formula & symmetry & functional & result \\
\hline
Ta2Fe3Ge & P63/mmc & r2SCAN & V$_{zz}$(Ge) -4.01 ×10²¹ V/m²; quadrupole asymmetry parameter for germanium 0.00; Ge quadrupolar coupling constant C$_{Q}$ (absolute value) 19.0 MHz; highest NQR transition frequency for Ge 3.16 MHz \\
CaMg2At6 & C2/m & r²SCAN+rVV10 & V$_{zz}$(Ca) -0.42 ×10²¹ V/m²; quadrupole asymmetry parameter for calcium 0.16; Ca quadrupolar coupling constant C$_{Q}$ (absolute value) 0.413 MHz; highest NQR transition frequency for Ca 0.088 MHz; V$_{zz}$(Mg) -0.073 ×10²¹ V/m²; quadrupole asymmetry parameter for magnesium 0.93 \\
Y$_{2}$MgAu$_{4}$Al$_{3}$ & P-4m2 & r2SCAN & V$_{zz}$(Y) 3.14 ×10²¹ V/m²; quadrupole asymmetry parameter for yttrium 0.29; V$_{zz}$(Mg) 0.11 ×10²¹ V/m²; quadrupole asymmetry parameter for magnesium 0.00; Mg quadrupolar coupling constant C$_{Q}$ (absolute value) 0.520 MHz; highest NQR transition frequency for Mg 0.156 MHz \\
YNiAs & P-6m2 & r2SCAN & V$_{zz}$(Y) 0.42 ×10²¹ V/m²; quadrupole asymmetry parameter for yttrium 0.00; V$_{zz}$(Ni) 3.94 ×10²¹ V/m²; quadrupole asymmetry parameter for nickel 0.00; Ni quadrupolar coupling constant C$_{Q}$ (absolute value) 15.4 MHz; highest NQR transition frequency for Ni 7.71 MHz \\
YScAg & I4mm & r2SCAN & V$_{zz}$(Y) -1.54 ×10²¹ V/m²; quadrupole asymmetry parameter for yttrium 0.00; V$_{zz}$(Sc) 1.11 ×10²¹ V/m²; quadrupole asymmetry parameter for scandium 0.00; Sc quadrupolar coupling constant C$_{Q}$ (absolute value) 5.90 MHz; highest NQR transition frequency for Sc 1.26 MHz \\
Sc3Ni & Immm & r2SCAN & V$_{zz}$(Ni) -5.32 ×10²¹ V/m²; quadrupole asymmetry parameter for nickel 0.71; Ni quadrupolar coupling constant C$_{Q}$ (absolute value) 20.8 MHz; highest NQR transition frequency for Ni 11.3 MHz \\
Ag$_{2}$HfTe$_{3}$ & C2/m & r²SCAN+rVV10 & V$_{zz}$(Hf) -12.8 ×10²¹ V/m²; quadrupole asymmetry parameter for hafnium 0.24; Hf quadrupolar coupling constant C$_{Q}$ (absolute value) 1040 MHz; highest NQR transition frequency for Hf 222 MHz \\
CrSBr & Pmmn & r²SCAN+rVV10 & V$_{zz}$(Cr) 1.64 ×10²¹ V/m²; quadrupole asymmetry parameter for chromium 0.57; Cr quadrupolar coupling constant C$_{Q}$ (absolute value) 5.95 MHz; highest NQR transition frequency for Cr 3.13 MHz; V$_{zz}$(S) -2.17 ×10²¹ V/m²; quadrupole asymmetry parameter for sulfur 0.78 \\
CrICl$_{2}$ & C2/m & r²SCAN+U+rVV10 & V$_{zz}$(Cr) -0.35 ×10²¹ V/m²; quadrupole asymmetry parameter for chromium 0.70; Cr quadrupolar coupling constant C$_{Q}$ (absolute value) 1.28 MHz; highest NQR transition frequency for Cr 0.693 MHz; V$_{zz}$(I) -48.0 ×10²¹ V/m²; quadrupole asymmetry parameter for iodine 0.19 \\
Ta$_{2}$Co$_{3}$ & Fdd2 & r2SCAN & V$_{zz}$(Ta) -9.26 ×10²¹ V/m²; quadrupole asymmetry parameter for tantalum 0.98; Ta quadrupolar coupling constant C$_{Q}$ (absolute value) 710 MHz; highest NQR transition frequency for Ta 136 MHz \\
KTlZn$_{2}$Cl$_{8}$ & C2/m & r²SCAN+rVV10 & V$_{zz}$(K) -1.70 ×10²¹ V/m²; quadrupole asymmetry parameter for potassium 0.20; K quadrupolar coupling constant C$_{Q}$ (absolute value) 2.48 MHz; highest NQR transition frequency for K 1.25 MHz; V$_{zz}$(Tl) -5.05 ×10²¹ V/m²; quadrupole asymmetry parameter for thallium 0.47 \\
FrRb$_{2}$Ga$_{9}$ & I-4m2 & r2SCAN & V$_{zz}$(Fr) -15.3 ×10²¹ V/m²; quadrupole asymmetry parameter for francium 0.00; V$_{zz}$(Rb) -4.15 ×10²¹ V/m²; quadrupole asymmetry parameter for rubidium 0.47; Rb quadrupolar coupling constant C$_{Q}$ (absolute value) 13.4 MHz; highest NQR transition frequency for Rb 6.95 MHz \\
Sc$_{2}$Mo$_{4}$In$_{3}$C$_{3}$ & C2/c & r2SCAN & V$_{zz}$(Sc) -0.84 ×10²¹ V/m²; quadrupole asymmetry parameter for scandium 0.86; Sc quadrupolar coupling constant C$_{Q}$ (absolute value) 4.48 MHz; highest NQR transition frequency for Sc 0.884 MHz \\
LaPdAs & P6$_{3}$/mmc & r2SCAN & V$_{zz}$(La) -0.26 ×10²¹ V/m²; quadrupole asymmetry parameter for lanthanum 0.00; La quadrupolar coupling constant C$_{Q}$ (absolute value) 1.29 MHz; highest NQR transition frequency for La 0.276 MHz; V$_{zz}$(As) -8.29 ×10²¹ V/m²; quadrupole asymmetry parameter for arsenic 0.00 \\
Na$_{3}$PdRh$_{3}$S$_{8}$ & R-3m & r2SCAN & V$_{zz}$(Na) -0.25 ×10²¹ V/m²; quadrupole asymmetry parameter for sodium 0.53; Na quadrupolar coupling constant C$_{Q}$ (absolute value) 0.637 MHz; highest NQR transition frequency for Na 0.333 MHz; V$_{zz}$(Rh) 3.15 ×10²¹ V/m²; quadrupole asymmetry parameter for rhodium 0.17 \\
AcCu$_{2}$Al & R-3m & r2SCAN & V$_{zz}$(Ac) -29.2 ×10²¹ V/m²; quadrupole asymmetry parameter for actinium 0.00; V$_{zz}$(Cu) 6.51 ×10²¹ V/m²; quadrupole asymmetry parameter for copper 0.00; Cu quadrupolar coupling constant C$_{Q}$ (absolute value) 34.6 MHz; highest NQR transition frequency for Cu 17.3 MHz \\
La$_{12}$Co$_{5}$Rh & C2/m & r²SCAN+rVV10 & V$_{zz}$(Rh) -1.94 ×10²¹ V/m²; quadrupole asymmetry parameter for rhodium 0.05 \\
NbPt$_{5}$Zn & P4/mmm & r2SCAN & V$_{zz}$(Nb) -2.81 ×10²¹ V/m²; quadrupole asymmetry parameter for niobium 0.00; Nb quadrupolar coupling constant C$_{Q}$ (absolute value) 21.8 MHz; highest NQR transition frequency for Nb 3.63 MHz; V$_{zz}$(Zn) -0.31 ×10²¹ V/m²; quadrupole asymmetry parameter for zinc 0.00 \\
GdHIF & R-3m & r²SCAN+rVV10 & V$_{zz}$(F) 1.34 ×10²¹ V/m²; quadrupole asymmetry parameter for fluorine 0.00 \\
Mg$_{2}$NiRuSb$_{2}$ & Ibam & r2SCAN & V$_{zz}$(Sb) -14.9 ×10²¹ V/m²; quadrupole asymmetry parameter for antimony 0.11; Sb quadrupolar coupling constant C$_{Q}$ (absolute value) 195 MHz; highest NQR transition frequency for Sb 58.4 MHz \\
LaYSe$_{2}$ & R-3m & r²SCAN+rVV10 & V$_{zz}$(Se) 0.01 ×10²¹ V/m² \\
Y$_{6}$AsN$_{2}$S$_{2}$ & C2/m & r2SCAN & V$_{zz}$(As) 4.87 ×10²¹ V/m²; quadrupole asymmetry parameter for arsenic 0.67; As quadrupolar coupling constant C$_{Q}$ (absolute value) 36.6 MHz; highest NQR transition frequency for As 19.6 MHz; V$_{zz}$(N) -0.60 ×10²¹ V/m²; quadrupole asymmetry parameter for nitrogen 0.26 \\
Sc$_{2}$MgAl & P4/mmm & r2SCAN & V$_{zz}$(Sc) 0.41 ×10²¹ V/m²; quadrupole asymmetry parameter for scandium 0.00; Sc quadrupolar coupling constant C$_{Q}$ (absolute value) 2.19 MHz; highest NQR transition frequency for Sc 0.469 MHz; V$_{zz}$(Mg) -0.72 ×10²¹ V/m²; quadrupole asymmetry parameter for magnesium 0.00 \\
In3Te & P63/mmc & r²SCAN+rVV10 & V$_{zz}$(In) -3.96 ×10²¹ V/m²; quadrupole asymmetry parameter for indium 0.17; In quadrupolar coupling constant C$_{Q}$ (absolute value) 73.9 MHz; highest NQR transition frequency for In 12.3 MHz; V$_{zz}$(Te) -4.96 ×10²¹ V/m²; quadrupole asymmetry parameter for tellurium 0.00 \\
Tl$_{2}$MnCrF$_{6}$ & I4/mmm & r²SCAN+U & V$_{zz}$(Cr) -4.46 ×10²¹ V/m²; quadrupole asymmetry parameter for chromium 0.00; Cr quadrupolar coupling constant C$_{Q}$ (absolute value) 16.2 MHz; highest NQR transition frequency for Cr 8.09 MHz \\
BaYPt$_{2}$P$_{2}$ & P-3m1 & r2SCAN & V$_{zz}$(Ba) -11.6 ×10²¹ V/m²; quadrupole asymmetry parameter for barium 0.00; Ba quadrupolar coupling constant C$_{Q}$ (absolute value) 66.5 MHz; highest NQR transition frequency for Ba 33.2 MHz; V$_{zz}$(Y) -0.87 ×10²¹ V/m²; quadrupole asymmetry parameter for yttrium 0.00 \\
K$_{3}$AmF$_{8}$ & I4/mmm & r2SCAN & V$_{zz}$(F) 9.31 ×10²¹ V/m²; quadrupole asymmetry parameter for fluorine 0.04 \\
Co$_{8}$O$_{2}$(TeO$_{6}$)(AsO$_{4}$)$_{2}$ & P2$_{1}$/c & r²SCAN+U & V$_{zz}$(As) 5.15 ×10²¹ V/m²; quadrupole asymmetry parameter for arsenic 0.37; As quadrupolar coupling constant C$_{Q}$ (absolute value) 38.8 MHz; highest NQR transition frequency for As 19.8 MHz; V$_{zz}$(Te) -2.32 ×10²¹ V/m²; quadrupole asymmetry parameter for tellurium 0.41 \\
V5Mn4P4 & I4/m & r2SCAN & V$_{zz}$(Mn) 1.27 ×10²¹ V/m²; quadrupole asymmetry parameter for manganese 0.48; Mn quadrupolar coupling constant C$_{Q}$ (absolute value) 10.2 MHz; highest NQR transition frequency for Mn 2.93 MHz; V$_{zz}$(P) 2.39 ×10²¹ V/m²; quadrupole asymmetry parameter for phosphorus 0.15 \\
Fe$_{6}$Zn$_{2}$Ga & C2/m & r2SCAN & V$_{zz}$(Zn) -2.15 ×10²¹ V/m²; quadrupole asymmetry parameter for zinc 0.51; Zn quadrupolar coupling constant C$_{Q}$ (absolute value) 6.33 MHz; highest NQR transition frequency for Zn 1.82 MHz; V$_{zz}$(Ga) -4.10 ×10²¹ V/m²; quadrupole asymmetry parameter for gallium 0.14 \\
SbAsO$_{4}$ & P2$_{1}$/m & r²SCAN+rVV10 & V$_{zz}$(Sb) -34.8 ×10²¹ V/m²; quadrupole asymmetry parameter for antimony 0.01; Sb quadrupolar coupling constant C$_{Q}$ (absolute value) 457 MHz; highest NQR transition frequency for Sb 137 MHz; V$_{zz}$(As) 5.78 ×10²¹ V/m²; quadrupole asymmetry parameter for arsenic 0.36 \\
Tl$_{2}$MgHgCl$_{6}$ & P2$_{1}$/c & r²SCAN+rVV10 & V$_{zz}$(Tl) 4.05 ×10²¹ V/m²; quadrupole asymmetry parameter for thallium 0.74; V$_{zz}$(Mg) 0.196 ×10²¹ V/m²; quadrupole asymmetry parameter for magnesium 0.52; Mg quadrupolar coupling constant C$_{Q}$ (absolute value) 0.941 MHz; highest NQR transition frequency for Mg 0.270 MHz \\